Crystal & Symmetry & Case & Theory & Remark & Result \\
\hline
3R-MoSSe & R3m, rhombohedral & two-dimensional structure, 2 layers thick & PBE+D3(BJ) & doubtful & valence band maximum below the vacuum level 5.86 eV \\
delta-WN & P$\bar{6}$m2, hexagonal & - & PBEsol & - & density of states within about 0.4 eV of the Fermi energy 0.501 states/eV per atom \\